DFT results

Q: What does SCAN give for Ag3ClF2 (space group I4/mmm)?
A: The harmonic mean of the directional hole effective masses is 0.639 m_0.

Task: estimate the LDA result for Y2Al3In3N8 (space group Cmm2).
Answer: harmonic mean of the directional hole effective masses 1.464 m_0

Q: What does rVV10 give for Sn2GeSi3C6 (space group P-62m)?
A: The harmonic mean of the directional hole effective masses is 0.572 m_0 and the maximum phonon frequency at Γ (simulation cell) is 1006 cm-1.

Q: What does GLLB-SC give for demicheleite-(I) (BiSI) (space group Pnma) (remark: doubtful)?
A: The harmonic mean of the directional hole effective masses is 0.958 m_0.

Q: What does PBE give for SrCaBr3Cl (space group R3m)?
A: The harmonic mean of the directional hole effective masses is 0.913 m_0.

Q: What does optB88-vdW give for a 2D sheet of HfSn2Se6 (space group C2/m) (2 ML)?
A: The harmonic mean of the directional hole effective masses is 0.279 m_0.

Task: estimate the LDA result for a sheet of Bi2Te3 (space group R-3m) (3 layers).
Answer: harmonic mean of the directional hole effective masses 1.106 m_0

Q: What does PBE+D3(BJ) give for Se5S4 (space group P1) (remark: doubtful)?
A: The harmonic mean of the directional hole effective masses is 0.389 m_0.

Q: What does LDA give for a 2D sheet of BiSb5Te9 (space group Cm) (1L nanosheet)?
A: The harmonic mean of the directional hole effective masses is 0.673 m_0.

Task: estimate the r2SCAN result for YSc5N6 (space group C2/m).
Answer: harmonic mean of the directional hole effective masses 0.353 m_0

Q: What does PBEsol give for Mg6Zn2Te7Se (space group Imm2)?
A: The harmonic mean of the directional hole effective masses is 0.471 m_0.

Task: estimate the PBE+D3(BJ) result for HgZn2Se3 (space group Imm2).
Answer: harmonic mean of the directional hole effective masses 0.110 m_0

Q: What does r2SCAN give for scandium aluminate (space group Imma)?
A: The harmonic mean of the directional hole effective masses is 1.312 m_0.

Q: What does LDA give for a 2D sheet of ordered CrCl1.5Br1.5?
A: The harmonic mean of the directional hole effective masses is 3.070 m_0 and the largest on-site spin moment is 3.117 μB.

Q: What does r2SCAN give for a 2D sheet of BiSbSeTe2 (space group R3m) (2 ML)?
A: The harmonic mean of the directional hole effective masses is 0.309 m_0.

Task: estimate the PBEsol+U result for HfZrGe2O8 (space group P422) (remark: doubtful).
Answer: harmonic mean of the directional hole effective masses 2.384 m_0

Task: estimate the LDA result for K4AgAuBi2 (space group C2/m).
Answer: harmonic mean of the directional hole effective masses 1.260 m_0 and energy of mixing ΔE_mix (reference states: K2AgBi and K2AuBi, both in space group Cmcm) -1.545 meV per atom

Task: estimate the PBE+D3(BJ) result for HfZr2S4Se2 (space group Cm).
Answer: harmonic mean of the directional hole effective masses 0.370 m_0, modulus of rigidity (Hill average) 27.07 GPa, Hill Young's modulus E_H 65.55 GPa, maximum phonon frequency at Γ (simulation cell) 319.2 cm-1 and energy of mixing ΔE_mix (reference states: Hf3S4Se2 and Zr3S4Se2, both in space group C2/m) -0.547 meV per atom

Q: What does PBE give for CaSc2Te2Se2 (space group P2/m)?
A: The harmonic mean of the directional hole effective masses is 0.244 m_0.

Q: What does r2SCAN give for ZrSn3Si4S2O14 (space group Pm)?
A: The harmonic mean of the directional hole effective masses is 1.270 m_0 and the energy of mixing ΔE_mix (reference states: Zr2Si2SO7 and Sn2Si2SO7, both in space group Cm) is -13.44 meV per atom.

Task: estimate the r2SCAN result for Hf2Zr3S10 (space group C2/m) (remark: doubtful: differences from other cells or methods may come from unequal k-meshes, smearings or other settings).
Answer: harmonic mean of the directional hole effective masses 0.801 m_0

Task: estimate the PBEsol result for CsKH2F4 (space group I422).
Answer: harmonic mean of the directional hole effective masses 2.945 m_0, maximum phonon frequency at Γ (simulation cell) 1634 cm-1 and energy of mixing ΔE_mix (reference states: CsHF2 and KHF2, both in space group I4/mcm) 23.27 meV per atom

Q: What does r2SCAN give for HfGeSi2O8 (space group C222) (remark: doubtful)?
A: The harmonic mean of the directional hole effective masses is 2.745 m_0.

Task: estimate the PBEsol result for LiY3S3TeSe (space group P-6).
Answer: harmonic mean of the directional hole effective masses 0.769 m_0, maximum phonon frequency at Γ (simulation cell) 460.0 cm-1 and energy of mixing ΔE_mix (reference states: LiY3S3Se2 and LiY3S3Te2, both in space group P-62m) -2.903 meV per atom